Compound & Space group & Theory & Mixing enthalpy with respect to I41/amd SrCu$_2$O$_2$ and I41/amd BaCu$_2$O$_2$ [meV atom⁻¹] \\
\hline
Cu$_4$SrBaO$_4$ & I-4m2 & DFT (r2SCAN) & 8.619 \\